reaction SiH3CH3* → SiH2CH3* + H* on Co/Si-terminated CoSi(100) precovered with 1.9 (Cp) per nm², 1.56 nm² cell by optB88-vdW//rev-vdW-DF2 (remark: the same calculation in rev-vdW-DF2 missed its lab check on clean surfaces' barriers) → Ea,rev (from separately adsorbed products) 0.47 eV, transition-state energy relative to the gas-phase reactant -0.96 eV
the reaction HI* → H* + I* on Rh(111) precovered with 1.9 (MeCp) per nm², 1.57 nm² cell by RPBE//rev-vdW-DF2 (remark: the saddle is mainly another motion than the bond's breaking) → Ea,rev (from separately adsorbed products) 1.99 eV
splitting of CH3OH* into CH3* and OH* on the (10-15) face of ruthenium with preadsorbed oxygen at 8.9 × 10¹⁴ cm⁻², 1.35 nm² cell by r²SCAN+rVV10//rev-vdW-DF2 (remark: the same calculation in rev-vdW-DF2 missed its lab check on clean surfaces' barriers; the layer rearranges into a higher form than its reference, and a lower one may exist; the search may have missed a lower arrangement of the layer) → Ea,rev (from separately adsorbed products) 1.99 eV
bond cleavage in CH3CH2OH* yielding CH3CHOH* and H* on the (110) facet of Mo after preadsorption of 2.3 C5H4Et per nm², 1.75 nm² cell by RPBE//rev-vdW-DF2 → Ea,rev (from separately adsorbed products) 1.66 eV, transition-state energy relative to the gas-phase reactant 1.96 eV
elementary step SiHCl3* → SiHCl2* + Cl* on tetragonal MoSi2(112) (Si termination) with C6H6 pre-adsorbed at 1.8 per nm², 1.65 nm² cell by r²SCAN+rVV10//rev-vdW-DF2 (remark: the same calculation in rev-vdW-DF2 missed its lab check on clean surfaces' barriers; an adsorbed state may be short-lived; a lower path may have been missed; the saddle is mainly another motion than the bond's breaking) → Ea,rev (from separately adsorbed products) 1.59 eV
the reaction SiH3Cl* → SiH3* + Cl* on Si-terminated CoSi2(111) precovered with 5.4 Co per nm², 1.12 nm² cell by optB88-vdW//rev-vdW-DF2 (remark: the same calculation in rev-vdW-DF2 missed its lab check on clean surfaces' barriers; the barrier may be too low, as DFT didn't follow the whole path) → Ea,rev (from separately adsorbed products) 0.91 eV, transition-state energy relative to the gas-phase reactant -1.65 eV
AlCl3* → AlCl2* + Cl* on Ir(111) already carrying 4.8 × 10¹⁴ AlCl/cm², 1.03 nm² cell by RPBE//rev-vdW-DF2 → Ea,rev (from separately adsorbed products) 0.31 eV, transition-state energy relative to the gas-phase reactant -0.15 eV, transition-state destabilization relative to the clean surface, both energies referenced to the gas (positive = less stable) 0.31 eV
the reaction SiH3CH3* → SiH2CH3* + H* on Ni/Si-terminated NiSi(111) precovered with 1.9 Me-amd per nm², 1.54 nm² cell, Me-amd: N,N'-dimethylacetamidinate by r²SCAN+rVV10//rev-vdW-DF2 (remark: the same calculation in rev-vdW-DF2 missed its lab check on clean surfaces' barriers; the layer rearranges into a higher form than its reference, and a lower one may exist; the search may have missed a lower arrangement of the layer) → Ea,rev (from separately adsorbed products) 1.51 eV
SiHCl3* dissociation into SiCl3* and H* on the Si-terminated (112) surface of tetragonal WSi2 with 12.9 preadsorbed O atoms per nm², 1.24 nm² cell by RPBE//rev-vdW-DF2 (remark: the surface itself rearranges; may include a further rebuilding of the surface) → Ea,rev (from separately adsorbed products) 1.56 eV, transition-state energy relative to the gas-phase reactant 1.82 eV, transition-state destabilization relative to the clean surface, both energies referenced to the gas (positive = less stable) 0.96 eV
elementary step SiH3Cl* → SiH3* + Cl* on the Si termination of TaSi2(10-12) at 7.9 nm⁻² Br precoverage, 1.53 nm² cell by RPBE//rev-vdW-DF2 (remark: the surface itself rearranges; the layer rearranges into a lower form than its reference; an adsorbed state may be short-lived; the layer has a lower arrangement that the search missed; the layer rearranges into a higher form than its reference, and a lower one may exist; may include a further rebuilding of the surface) → Ea,rev (from separately adsorbed products) 0.63 eV
elementary step Si3H8* → SiH3SiH2SiH2* + H* on the Si termination of Mo3Si(110) at 7.4 nm⁻² Br precoverage, 1.35 nm² cell by optB88-vdW//rev-vdW-DF2 (remark: the same calculation in rev-vdW-DF2 missed its lab check on clean surfaces' barriers; the layer rearranges into a higher form than its reference, and a lower one may exist; only an estimate, as no saddle converged) → Ea,rev (from separately adsorbed products) 0.93 eV, transition-state energy relative to the gas-phase reactant 0.82 eV
AlH(CH3)2* → Al(CH3)2* + H* on Al3Ta(110), Al-terminated, 3.6 N(CH3)2 nm⁻² precoverage, 1.4 nm² cell by rev-vdW-DF2 (remark: this method missed its lab check on clean surfaces' barriers; the layer rearranges into a higher form than its reference, and a lower one may exist) → Ea,rev (from separately adsorbed products) 0.71 eV